gas-phase ion-pair dissociation e⁻ + RuOBr → RuBr⁺ + O⁻ + e⁻ / CCSD(T)//ωB97X-D3(BJ) (remark: not checked against measurements; some of this molecule's thresholds have a large triples correction; a ground state's spin is unsure) / E$_{th}$ (thermochemical, 0 K) 11.40 eV
the gas-phase dissociative ionization e⁻ + AuMe(N2) → AuMe + N2⁺ + 2 e⁻ / PBE0-D3(BJ)//ωB97X-D3(BJ) (remark: not checked against measurements) / E$_{th}$ (thermochemical, 0 K) 16.40 eV